We ran HSE06-D3(BJ)//r2SCAN+rVV10 with a CCSD(T) cluster correction on the etch step (*O)2SiF2 + Cl(g) → (*O)SiClF2 + *O• (Cl• breaking the Si-O back bond, from the Si side) on amorphous SiO2 with 4.1 F per nm² (at a site where one Si atom starts bonded to F at 1.56, F at 1.58, O at 1.60, O at 1.61 Å, 1.45 nm² cell) (remark: this method missed its lab check on barriers; a lower path may exist; one patch of a glass that a learned potential made; one site of one small amorphous model; semilocal DFT tends to lower or remove radicals' barriers; the surface is metastable, as it has a lower form; without the halogen atom's spin-orbit coupling) and found that its ETS relative to the separated reactants is 2.06 eV.